| Formula | Symmetry | Method | Net moment [μB/atom] |
|---|---|---|---|
| MgMoO4 | F-43m | r2SCAN | 0.00 |
| germanium selenide (GeSe) | Cmc2$_1$ | r²SCAN+D4 | 0.00 |
| BeTeO$_4$ | I$\bar{4}$ | r2SCAN | 0.00 |
| Nb$_2$SiC | P6$_3$/mmc | r2SCAN | 0.00 |
| Cs2Rb2Se | P-42m | PBEsol | 0.00 |
| strontium titanium tin oxide (Sr$_5$Ti$_8$Sn$_3$O$_{24}$) | Pmm2 | r2SCAN | 0.00 |
| Mg4HfN4 | R-3m | r2SCAN | 0.00 |
| potassium strontium tantalum oxide (KSr$_2$Ta$_3$O$_9$) | P$\bar{3}$m1 | r2SCAN | 0.00 |
| lead zinc oxide (PbZnO$_2$) | Pbca | HSE06 | 0.00 |
| silver aluminum telluride (Ag$_3$AlTe$_3$) | C222$_1$ | r²SCAN+rVV10 | 0.00 |
| MgB12 | Fm-3m | r2SCAN | 0.00 |
| aluminum antimonate (AlSbO$_4$) | Cmmm | r2SCAN | 0.00 |